Calculated properties

Calculations on the surface reaction CH3C(O)CHO* + O* ⟶ CH3C(O)CO* + OH* on the Cu(111) slab with rev-vdW-DF2 (remark: not checked against measurements) yield an energy change of the surface reaction, each species adsorbed on its own of -0.04 eV.
With CCSD(T)//ωB97X-D3(BJ), we obtain for the vapor-phase elimination of atomic Cl from MoOCl3 to give MoOCl2 (remark: not checked against measurements; some of this molecule's thresholds have a large triples correction) a bond dissociation energy at 0 K of 3.28 eV.
With r²SCAN on rescaled PBEsol geometries, we obtain for an isolated 2.2 nm thick (111) slab of cobalt (Fm-3m) (11-layer slab at 300 K, current in the [10-1] direction) (remark: not checked against measurements) a ballistic electrical conductance per unit width with a rigid -0.2 eV shift of the Fermi level of 32.5 G₀/nm, a ballistic electrical conductance per unit width with a rigid -0.1 eV shift of the Fermi level of 32.6 G₀/nm, a ballistic electrical conductance per unit width with a rigid +0.1 eV shift of the Fermi level of 32.8 G₀/nm and a ballistic electrical conductance per unit width with a rigid +0.2 eV shift of the Fermi level of 33.6 G₀/nm.
Calculations on MoO2(C2H4)F* → MoO2F* + C2H4* on Mo(110) with harmonic transition-state theory on RPBE//rev-vdW-DF2 yield a log10(kf/s⁻¹) at 200 °C of 8.9, a log10(kf/s⁻¹) at 300 °C of 9.7, a log10(kf/s⁻¹) at 400 °C of 10.3 and a log10 of the reverse rate constant in s⁻¹ at 300 °C, per site at unit coverages of 5.9.
With transition-state theory on optB88-vdW//r²SCAN+rVV10, we obtain for the reaction O-H* + Ru(PhEt)(Et-chd) → O-Ru(PhEt)(Et-chd·H)* (Ru(PhEt)(Et-chd) = (1-ethyl-1,4-cyclohexadiene)(ethylbenzene)ruthenium) at a full inhibitor layer of (dimethylamino)trimethylsilane (bound by SiMe3(NMe2) + H* → SiC3H9* + C2H7N; 2.8 per nm²), less one molecule per cell, on amorphous SiO2 surface with an OH density of 4.1 nm⁻² (lateral cell area 1.45 nm², under 10 Pa of gas) (remark: not checked against measurements; an unconfirmed saddle; one patch of a glass that a learned potential made; the slab has a lower form; with estimated vibrations) an Ea(from adsorbed state, 250 °C) in the Arrhenius rate law of 1.06 eV, a log10 of the first-order rate constant for reaction of the adsorbed species, in s⁻¹, at 250 °C of 2.8, a log kb (base 10, backward reaction, s⁻¹) at 250 °C of 10.8 and a log10 of forward reaction events per site per second at 250 °C, disregarding the reverse reaction of -2.2.
With r²SCAN+rVV10, we obtain for atomic F adsorbed on bare Ru(0001) (coverage 0.99 per nm²) a closest bonding distance of adsorbate F to surface Ru of 2.23 Å.
Calculations on an extra N atom in amorphous W2N (mean over cells) with r²SCAN on a learned potential's geometries (remark: a learned potential made the glass; too high, as those sites weren't relaxed in DFT) yield a median energy of its other sites above the most stable of 2.83 eV.
With hybrid DFT (HSE06), we obtain for tetragonal LaPt2Ge2 (structure optimized with r2SCAN) an a-axis ρ₀λ figure of merit in the constant-mean-free-path approximation of 10.8 ×10⁻¹⁶ Ω m², a c-axis ρ₀λ figure of merit in the constant-mean-free-path approximation of 52.6 ×10⁻¹⁶ Ω m² and a ρ·λ (constant-MFP model, with ρ taken as 3/Tr σ) of 14.7 ×10⁻¹⁶ Ω m².
Calculations on adsorbed N2O on Rh(111) with r²SCAN+rVV10//rev-vdW-DF2 (remark: the same calculation in rev-vdW-DF2 missed its lab check on binding energies; the slab's lower magnetic state isn't used) yield an adsorption free energy in the harmonic approximation at 200 °C and 10 Pa of 0.38 eV, an adsorption free energy in the harmonic approximation at 300 °C and 10 Pa of 0.62 eV and an adsorption free energy in the harmonic approximation at 400 °C and 10 Pa of 0.86 eV.
With HSE06 on r²SCAN geometries, we obtain for an O atom (bonded to 3 Ga at 1.83 to 1.89 Å) in InGaZnO4 quenched into the amorphous state at 270 K ps⁻¹ (pristine structure from quench run 5) (remark: such values missed their lab check; a learned potential made the glass) a ¹⁷O quadrupole coupling constant (C_Q) of 5.72 MHz.
With PBE0-D3(BJ), we obtain for the gas-phase reaction Sb(NHtBu)3 → Sb(NHtBu)2 + NHtBu (remark: not checked against measurements) a ΔH_diss(298 K) of the bond of 246.1 kJ mol⁻¹ and an entropy of reaction, ΔS_rxn (T = 298 K, P = 1 bar) of 206 J/(mol K).
Calculations on polar orthorhombic Hf0.5Zr0.5O2 (space group 29) with cation-site Ga at 6.25% and compensating O vacancies on 1.56% of the O sublattice ((001) film, +1% biaxial strain, Hf15Zr15Ga2O63 SQS cell, homogeneous polarization switching via Pbcm with O crossing the cation planes) with DFT (r2SCAN) (remark: the same calculation in r2SCAN+rVV10 missed its lab check; real films switch at far lower fields) yield an intrinsic Ec from the steepest slope of the path (forward) of 18.0 MV/cm and an ideal coercive field from the steepest point of the switching energy profile, backward of 16.1 MV/cm.
Calculations on the aqueous-phase reaction of [Co(CH2N5)(H2O)5]⁺ with CH2N5⁻ giving [Co(CH2N5)2(H2O)4] + H2O (ligand, in any protonation state: 5-aminotetrazolate) with ωB97M-V/SMD//B3LYP-D4 with no outer waters (remark: this method missed its lab check; the method's mean absolute error on like measurements is 8.1 log units) yield a lg K for complex formation at 25 °C of 4.5 and a ΔG° of reaction at 25 °C of -25.5 kJ mol⁻¹.
Calculations on the gas-phase dissociation PMe2Ph → PMe2 + Ph with ωB97M-V//ωB97X-D3(BJ) (remark: not checked against measurements) yield a bond dissociation energy at 0 K of 3.61 eV.
With a collision-limit estimate on ωB97M-V//PBE0-D3(BJ) with Lindemann falloff, we obtain for the gas-phase reaction CH3N(CH3)CHCH2 → CH3N(CH2)CHCH2 + H (remark: not checked against measurements) a log10(k_max / s⁻¹) at 300 °C in 100 Pa N2, with k_max an upper bound on the rate constant of -17.5.
With DFT (r2SCAN), we obtain for a dangling bond on a Si atom with two Si-Ge bonds and one Si-Si bond near the interface of a HfO2/SiO2 gate stack on Si0.75Ge0.25(001) pseudomorphically strained to Si (0.6 Å into the Si0.75Ge0.25 from interface 4, the lower (001) face of Si0.75Ge0.25 against SiO2, total charge 0, reaction: Si-H → bare Si + H in a nearby bond) (remark: one path at one site in one model; only H's modes are counted; the same calculation in HSE06 missed its lab check) a zero-point vibrational energy (ZPVE) correction to the forward barrier height, with H of -0.068 eV, a zero-point energy correction to the forward activation energy, with deuterium of -0.048 eV, a zero-point correction to the reverse barrier with hydrogen of -0.076 eV, a zero-point vibrational energy correction to the reverse activation barrier, deuterium isotope of -0.054 eV, a reaction ZPE change, products minus reactants, with ¹H of 0.008 eV and a zero-point vibrational energy (ZPVE) correction to the energy of reaction, deuterium case of 0.006 eV.